First-principles data

A Zn atom (bonded to 3 O at 1.85 to 1.96 Å) in a-InGaZnO4 (cooling rate 270 K/ps) (pristine, quenched model 2) was studied in HSE06 on r²SCAN geometries (remark: such values missed their lab check; a learned potential made the glass), where its ⁶⁷Zn NMR quadrupolar coupling parameter C_Q equals 53.8 MHz.